| compound | method | remark | work function of the parted electrode [eV] | unrelaxed work of separation [J/m²] |
|---|---|---|---|---|
| crystalline Ir3Ru on amorphous Al2O3 with 7 O/nm² between them | r2SCAN meta-GGA | a learned potential made the glass | 6.362 | 1.421 |
| largely disordered Pt3Lu on an a-HfO2 substrate, with 2 interfacial O atoms per nm² | r2SCAN meta-GGA | a learned potential made the glass | 3.962 | 4.030 |